Calculated properties

1. C14H20CoN10O8 (P-1): r2SCAN+rVV10 bulk-to-shear modulus ratio 3.65, vl 4.55 km s⁻¹, transverse sound velocity 2.04 km s⁻¹, mean sound velocity vm 2.30 km s⁻¹, characteristic Debye temperature Θ 332 K, minimum lattice thermal conductivity 1.1 W/mK
2. HfGeF6 (Fm-3m): DFT-r2SCAN bulk-to-shear modulus ratio 3.67, vl 4.72 km s⁻¹, transverse sound velocity 2.11 km s⁻¹, mean sound velocity vm 2.38 km s⁻¹, characteristic Debye temperature Θ 265 K, minimum lattice thermal conductivity 0.70 W/mK